Computed values

disordered RuO2 layer on Ru(0001), with 3.8 OH per nm² (a model of ruthenium's native oxide), reaction O-H* + Hf(NMe2)4 → O-Hf(NMe2)3* + HNMe2 (Hf(NMe2)4 = tetrakis(dimethylamido)hafnium), 1.57 nm² cell by optB88-vdW//r2SCAN+rVV10 (remark: r2SCAN+rVV10 missed its lab check on barriers; its electronic state is in doubt; one patch of a glass that a learned potential made) => E_TS relative to the separated reactants -3.22 eV
Ru(0001), with a quarter layer of O in hcp hollows (2×2), C atom (bonded to H and 2 C, and to Ru of the surface; C-C 1.42 to 1.46 Å, C-surface Ru 2.36 Å) of intact adsorbed thiophene, coverage 0.99 per nm² by r2SCAN on r2SCAN+rVV10 geometries (remark: partly dissociated, with a bond stretched by over 18%; a bond of the surface opens) => ground-state QTAIM charge of C -0.15 e, Bader charge on C in the core-hole state, including the charge of the hole -1.20 e, ΔN_Bader of the adsorbate (core-hole state minus ground state, overestimates charge transfer) 0.85
an O vacancy holding two H in amorphous InGaZnO4 (cooled at 270 K/ps) by DD-PBE0 (remark: a learned potential made the glass; not checked against measurements) => standard deviation over sites of the lowest single-hop migration barrier for H moving between metal atoms, charge state 0 0.66 eV, between-site standard deviation of the minimum single-jump migration energy E_m for going from two H on metal atoms to one on metal and one in an OH group at charge 0 0.39 eV
gas-phase reaction Rh2Cl2(CO)4 → Rh2Cl2(CO)3 + CO by ωB97M(2)//PBE0-D3(BJ) (remark: not checked against measurements) => reaction enthalpy Δ_rH at T = 298 K 213.7 kJ/mol
polar dissociation of an isolated GaH3(C2H4) molecule to GaH2(C2H4)⁺ and H⁻ by electron impact by CCSD(T)//ωB97X-D3(BJ) (remark: not checked against measurements) => thermochemical reaction threshold ΔE(0 K) 8.85 eV
gaseous Ga(CH2tBu)Cl2⁻, doublet, anion of: dichloro(neopentyl)gallium by ωB97X-D3(BJ) => E_ZPE 4.118 eV
hydroxylated α-cristobalite SiO2(101) (single silanols, 4.9 OH/nm²), Hf atom (in C6H18HfN3OZn; bonded to O and 3 N) of the adsorbed product of the step Zn-O-H* + Hf(NMe2)4 → Zn-O-Hf(NMe2)3* + HNMe2 (earlier: ZnMe2 binds at O-H and loses Me as CH4, then H2O replaces the grafted group's Me with OH, releasing CH4), θ = 0.61 nm⁻² by r2SCAN+rVV10 (remark: the product may have lower forms) => Hf–O bond length 1.89 Å, shortest Hf-N bond distance 2.02 Å, longest Hf–N bond length 2.17 Å, perpendicular height above the outermost heavy atom of the adsorbate-free substrate 3.0 Å
surface reaction CCCHCCC_ads → CHCCC_ads + C2_ads over Mo(321) by r2SCAN+rVV10//rev-vdW-DF2 (remark: the same calculation in rev-vdW-DF2 missed its lab check) => barrier height from the adsorbed reactant to the transition state 0.68 eV